DFT results

Calculations on Zn at the Au position (site 2 of 3) in La$_{2}$Au$_{4}$Ga$_{3}$Al (C222) (substitution level 1/12) with DFT-HSE06 yield a substitution energy E$_{sub}$ of 0.28 eV.
Calculations on HfRhCuZn (F$\bar{4}$3m) with r2SCAN+SOC (remark: doubtful: it includes the strain energy of another functional's geometry) yield an E$_{f}$ of -0.45 eV/atom.
With rev-vdW-DF2, we obtain for Pd$_{2}$Ga$_{2}$Al(11$\bar{2}$0) surface (P$\bar{3}$m1) (8.4 Å thick film) (remark: doubtful) a density of states within about 0.2 eV of the Fermi energy of 0.416 states/eV per atom.
Calculations on TbNi2Ge2 (I4/mmm) with rev-vdW-DF2+U+SOC yield a density of states within about 0.2 eV of the Fermi energy of 0.663 states/eV per atom, a maximum local spin moment of 5.881 Bohr magnetons and a largest magnitude of the atomic orbital moment μ$_{L}$ of 1.150 Bohr magnetons.